PBE0-D3(BJ) on r2SCAN+rVV10 geometries run on densified amorphous SiO2, one Ne atom, at one cell's bottleneck, in a ring of 8 Si and 8 O atoms, centred 1.85 Å from the nearest atom of the undisturbed glass, closest contact Ne to O 2.28 Å (remark: not checked against measurements; the glass is a bond-switching model) finished: barrier to permeation (highest point of the easiest path through the glass, relative to the free gas) = 0.98 eV, barrier to diffusion (highest point of the easiest path through the glass, relative to the lowest site) = 1.06 eV